1. transition state of the gas-phase ligand exchange CoCl2 + Al(N(CH3)2)3 → Co(N(CH3)2)Cl + Al(N(CH3)2)2Cl, quartet path: ωB97X-D3(BJ) Co-Cl distance (breaking bond) 2.16 Å, Co-Cl Mayer bond order (breaking bond) 0.93, Al-N distance (breaking bond) 1.87 Å, Al-N Mayer bond order (breaking bond) 0.75, Co-N distance (forming bond) 2.07 Å, Co-N Mayer bond order (forming bond) 0.49